DFT results

crystal & symmetry & system & theory & remark & result \\
\hline
Pb$_2$STe(010) & C2/m & 11.0 Å film & PBE & - & CBM depth below vacuum 4.22 eV \\
HgZnSeTe & P3m1 & (11-20) surface, 4.3 Å film & r2SCAN & - & average nearest-neighbor distance ⟨d$_{NN}$⟩ 2.494 Å; slab thickness between the outermost nuclei 3.076 Å; min. internuclear distance 2.377 Å \\
Hg$_6$S$_5$I & P1 & far pair & PBE & doubtful & defect–defect interaction energy (negative if attractive) -1.474 eV \\
Mg4AsBr3Cl2 & P-62m, #189 & Cu-for-Mg substitution (Cu_Mg) (next to 2 As and 3 Br), Cu doping level: 25% & r2SCAN & - & a-axis length 7.489 Å; cell length c 5.350 Å; average nearest-neighbor distance at the 5-coordinate dopant site 2.560 Å; lattice volume change on a per-atom basis -1.651 % \\